CeCu2SiGe (I4mm)
functional: DFT-r2SCAN
remark: doubtful
cell volume per atom: 17.0 Å^3/atom

TiF2Br2 (Cmmm)
functional: r²SCAN+D3(BJ)-ATM
cell volume per atom: 24.3 Å^3/atom